Computed values

| crystal | symmetry | method | remark | enthalpy of formation [eV/atom] |
|---|---|---|---|---|
| Ti$_{2}$RuNiSb$_{2}$ | I$\bar{4}$2d | r2SCAN meta-GGA | - | -0.7 |
| CsCdSb | P6$_{3}$mc | MACE-MPA-0 (machine-learned potential) | - | -0.3 |
| Sr$_{2}$SnTe$_{3}$ | P$\bar{3}$m1 | DFT-LDA | - | -1.2 |
| SbSe$_{2}$ | P6$_{3}$/mmc | r²SCAN+D3(BJ) | - | 0.0 |
| CoNi$_{2}$Ga | P4/mmm | HSE06 hybrid DFT | doubtful: it includes the strain energy of another functional's geometry | -0.3 |
| ordered Ti$_{2}$Zn$_{0.5}$Cd$_{0.5}$ | Pmmn | MACE-MPA-0 (machine-learned potential) | - | -0.1 |
| ordered Zr$_{0.5}$Ti$_{0.5}$SeTe | P$\bar{3}$m1 | DFT-LDA | doubtful: it includes the strain energy of another functional's geometry | -1.0 |
| BaPd$_{3}$O$_{4}$ | Cmmm | DFT (PBEsol) | - | -0.9 |
| MoTa$_{2}$Se$_{4}$ | C2/m | r2SCAN meta-GGA | - | -0.7 |
| Bi$_{5}$SiS$_{5}$ | C2/m | WC | doubtful: it includes the strain energy of another functional's geometry | -0.2 |
| RbBrF$_{2}$ | R$\bar{3}$m | SOGGA | - | -1.8 |
| ZnRhTe | F$\bar{4}$3m | WC | - | -0.3 |
| TaSn$_{4}$S$_{7}$Se$_{3}$ | P3m1 | r²SCAN+D3(BJ) | - | -0.6 |
| Ba$_{2}$ZrPbO$_{6}$ | P4/mmm | DFT-LDA | doubtful: it includes the strain energy of another functional's geometry | -2.9 |
| Sr2CaPBi | P4/mmm | PET-MAD-S 1.6 (machine-learned potential) | - | -1.1 |
| TaV$_{2}$Ni$_{6}$Hg$_{3}$ | Cmmm | HSE06 hybrid DFT | - | 0.0 |
| Ta$_{2}$Ge | I4/mcm | r²SCAN+SOC | doubtful: it includes the strain energy of another functional's geometry | -0.3 |
| WAu$_{5}$ | P$\bar{6}$2m | rSCAN | doubtful: it includes the strain energy of another functional's geometry | 0.3 |
| Ti$_{3}$WCo$_{2}$Ge$_{3}$ | Amm2 | AM05 | doubtful: it includes the strain energy of another functional's geometry | -0.6 |
| PdCu$_{2}$Sn$_{4}$ | C2/m | DFT (PBEsol) | - | -0.2 |
| NiCuAl | Imma | DFT (PBEsol) | - | -0.1 |
| Ga8Pb | I4/mmm | DFT (PBEsol) | - | 0.1 |
| Pb$_{3}$Mg$_{2}$Se$_{5}$ | R$\bar{3}$m | mBEEF | doubtful: it includes the strain energy of another functional's geometry | -0.8 |
| MgCu2TiTe4 | I-42m | r2SCAN meta-GGA | - | -0.5 |